Calculated properties

Compound  Method  Remark  Deepest-site energy with respect to the adsorbed atom on the undefected layer [eV]
single S atom on freestanding graphene with a pore formed by removing one C₆ ring and replacing the 6 edge atoms with O  HSE06-D3(BJ) on r²SCAN+rVV10 geometries  barely checked against measurements  -1.31
one Se atom on free-standing monolayer h-BN with a four-atom hole (one N and its three neighbours)  r²SCAN+rVV10  barely checked against measurements; bonds of the sheet break open  -5.60